Computed values

When TiC (titanium carbide) (space group Immm, orthorhombic) (at the lattice parameters of TiB) is calculated with v2-sregTM, the mean density of states in a window of roughly ±0.4 eV centred on E<sub>F</sub> is 0.159 states/eV per atom.
We ran r2SCAN on Cs<sub>3</sub>Po<sub>2</sub>Se<sub>2</sub>Ta (space group Fmm2, orthorhombic) and found that its B<sub>0</sub> is 11 GPa.